Calculated properties

When fluorite-type LaH2 [Fm-3m] is calculated with HSE, the net spin moment is 0.0 μB/atom.

When orthorhombic CeRhAs [Pnma, #62] is calculated with revPBE, the net spin moment is 0.0 μB/atom.

When rock salt EuSe is calculated with AM05, the net spin moment is 3.5 μB/atom. Experiment gives EuSe (Fm-3m) a saturation moment per atom of 3.35 μB (0 K).

When rock salt UO is calculated with r²SCAN, the net spin moment is 1.1 μB/atom.

When orthorhombic MoI2 [Cmce, #64] is calculated with r2SCAN+D3, the net spin moment is 0.0 μB/atom.

We ran optB86b-vdW on C14 HfMn2 [P63/mmc] and found that its net spin moment is 0.4 μB/atom.

When 1T-VSe2 is calculated with vdW-DF2, the net spin moment is 0.4 μB/atom.

We ran BEEF-vdW on cubic UAl3 [Pm-3m, #221] (remark: in its own antiferromagnetic order) and found that its net spin moment is 0.0 μB/atom.

When tetragonal EuIr2Si2 [I4/mmm, #139] is calculated with rev-vdW-DF2, the net spin moment is 1.3 μB/atom.

We ran HSE06+D3 on cubic CeN [Fm-3m, #225] and found that its net spin moment is 0.5 μB/atom.

When L21 Ni2NbAl is calculated with optB88-vdW, the net spin moment is 0.0 μB/atom.

When LaNi12B6 [Cmc21] is calculated with LAK, the net spin moment is 0.0 μB/atom.

When cubic Yb2CdS4 [Fd-3m, #227] is calculated with r2SCANh (remark: in its own antiferromagnetic order), the net spin moment is 0.0 μB/atom.

We ran vdW-DF-cx on γ-Ni31Si12 and found that its net spin moment is 0.0 μB/atom.

When hexagonal Ti2Ga [P63/mmc, #194] is calculated with r2SCAN+D3, the net spin moment is 0.2 μB/atom.

We ran r2SCAN+rVV10 on gaspéite (NiCO3) (remark: in its own antiferromagnetic order) and found that its net spin moment is 0.0 μB/atom.

When monoclinic K3Cr2P3S12 [P21/c, #14] is calculated with revTPSS (remark: it relaxed far from the starting structure), the net spin moment is 0.3 μB/atom.

We ran revPBE+D3 on rhombohedral LiCa3OsO6 [R-3c, #167] (remark: in its own antiferromagnetic order) and found that its net spin moment is 0.0 μB/atom.

When cubic CeRu4P12 [Im-3, #204] is calculated with revTPSS, the net spin moment is 0.0 μB/atom.

We ran PBE+U on tetragonal YbVO4 [I41/amd, #141] and found that its net spin moment is 0.2 μB/atom.

We ran revPBE+D3 on CuAl2-type FeGe2 (remark: in its own antiferromagnetic order) and found that its net spin moment is 0.0 μB/atom.

We ran HSEsol on A15 V3Sn (remark: in its own antiferromagnetic order) and found that its net spin moment is 0.0 μB/atom.

We ran revPBE on triclinic Fe2B2O5 [P-1, #2] (remark: in its own antiferromagnetic order) and found that its net spin moment is 0.0 μB/atom.

When AlB2-type MnB2 [P6/mmm, #191] is calculated with vdW-DF2 (remark: in its own antiferromagnetic order), the net spin moment is 0.0 μB/atom. When it is measured, the saturation moment per atom is 0.0833 μB (AlB2 type, bulk magnetic measurements).